ErCuP2 (Pnma) by r²SCAN => field gradient Vzz (Cu) 0.64 ×10²¹ V/m², field gradient's asymmetry (Cu) 0.08, quadrupole coupling size (Cu) 3.41 MHz, highest NQR line (Cu) 1.71 MHz
potassium tetrabromoplatinate (P4/mmm) by r2SCAN+rVV10 => field gradient Vzz (K) 0.35 ×10²¹ V/m², field gradient's asymmetry (K) 0.80, quadrupole coupling size (K) 0.512 MHz, highest NQR line (K) 0.282 MHz, field gradient Vzz (Br) 39.6 ×10²¹ V/m², field gradient's asymmetry (Br) 0.09
CaAcAsH2 (Cmcm) by r²SCAN => field gradient Vzz (Ca) 1.97 ×10²¹ V/m², field gradient's asymmetry (Ca) 0.15, quadrupole coupling size (Ca) 1.95 MHz, highest NQR line (Ca) 0.416 MHz, field gradient Vzz (Ac) -15.3 ×10²¹ V/m², field gradient's asymmetry (Ac) 0.08
Pd5AuBi (P4/mmm) by r²SCAN => field gradient Vzz (Bi) -27.3 ×10²¹ V/m², field gradient's asymmetry (Bi) 0.00, quadrupole coupling size (Bi) 279 MHz, highest NQR line (Bi) 46.5 MHz